DFT results

| Crystal | System | Functional | Remark | Result |
|---|---|---|---|---|
| anatase TiO2 | nitrogen–nitrogen complex (N(O)–N(O)), charge -1, spin 1/2, about C1 symmetry, nucleus: Ti with 5 O at 1.92 to 2.00 Å and 1 N at 1.97 Å, 1.97 Å from the atom with the most spin | DD-PBE0 on HSE06 geometries | this charge is never the stable one | isotropic ⁴⁷Ti hyperfine coupling a 3.60 MHz; axial ⁴⁷Ti hyperfine coupling b (A∥ = a + 2b) 0.24 MHz; net spin on the atom (in its Voronoi cell) -0.013 electrons |
| wurtzite AlN | lithium–titanium complex (Li(Al)–Ti(Al)), charge -2, spin 1/2, about Cs symmetry, nucleus: Ti with 4 N at 1.86 to 2.16 Å, part of the defect and with the most spin | DD-PBE0 on HSE06 geometries | transition-metal guests' couplings missed their lab check; much of the isotropic part may be the PAW potential's error; the orbital term is left out, and may be large | isotropic ⁴⁷Ti hyperfine coupling a 41.5 MHz |